First-principles data

tetragonal Fe$_2$LuSi$_2$ in #139 / SevenNet-l3i5 (machine-learned potential) / atomic volume 14.5 Å3/atom
cubic CaH$_2$ in #225 / PET-OMAD-S (machine-learned potential) / Poisson's ratio (Hill) 0.211 / longitudinal acoustic velocity (polycrystalline average) 7.018 km s⁻¹ / polycrystalline transverse sound velocity 4.247 km s⁻¹ / elastic-constant Debye temperature T$_D$ 598.4 K
orthorhombic Sn$_2$GePb$_5$ in #35, +3% biaxial strain parallel to (001) / AM05 / density of states N(E) averaged over approximately E$_F$ ± 0.2 eV 0.239 states/eV per atom / strain energy per atom 7.453 meV per atom / average in-plane stress (σ$_{xx}$ + σ$_{yy}$)/2 (tensile > 0) 1.063 GPa
tetragonal NiAu$_2$Sr$_2$O$_2$Se$_2$ in #139 / MS-PBEl (remark: doubtful) / largest atomic spin magnetic moment 1.261 μ_B
monoclinic SnZnCu$_2$Se$_3$Te in #8, -1.2% biaxial strain parallel to (001) / GGA-PBEsol / atomic volume 23.7 Å3/atom
tetragonal Pb$_5$SSe$_2$Te$_2$ in #107 / rev-vdW-DF2 / formation energy from the elements -0.49 eV atom⁻¹
tetragonal ZrY$_2$N$_3$ in #139 / LDA / atomic volume 13.1 Å3/atom
rhombohedral Bi$_2$Ag$_3$Rb$_2$Fr in #166 / GGA-PBEsol (remark: without LO-TO splitting) / highest optical phonon frequency at Γ 175 cm^-1
rhombohedral In$_7$N$_3$Sb$_4$ in #146, at a pressure of 6 GPa / r²SCAN / atomic volume 22.9 Å3/atom
monoclinic MgSbSeSI in #12 / GGA-PBEsol (remark: doubtful) / hole effective mass m$_h$* harmonically averaged over directions 0.761 m_e
hexagonal HfNbCSn in #187 / rev-vdW-DF2 / atomic volume 16.4 Å3/atom
hexagonal Ga$_5$IrSc$_3$ in #189 / LDA / density of states N(E) averaged over approximately E$_F$ ± 0.2 eV 0.361 states/eV per atom
trigonal Sb$_2$Se$_3$ in #164 / r2SCAN+D3(BJ) / ρ$_{calc}$ 5.789 g cm⁻³ / average nearest-neighbor distance 2.826 angstrom / lattice parameter a 4.018 angstrom / lattice constant c 9.854 angstrom / mean distance between the antimony site and the 6 closest atoms 2.886 angstrom; vs measured: Sb2Se3 (orthorhombic, Pnma): density 5.84 g/cm³
tetragonal SnCa$_2$SiAs$_4$ in #82 / HSE / formation energy from the elements -0.61 eV atom⁻¹
monoclinic Y$_2$GaScInN$_5$ in #8 / GGA-PBEsol / hole effective mass m$_h$* harmonically averaged over directions 3.554 m_e / G$_H$ 35.55 GPa / Young's modulus (Voigt–Reuss–Hill average) 97.87 GPa / Poisson's ratio (Hill) 0.377 / longitudinal acoustic velocity (polycrystalline average) 5.870 km s⁻¹
monoclinic Cu$_2$B$_2$S$_3$Se in #5 / r²SCAN / static dielectric constant κ 9.3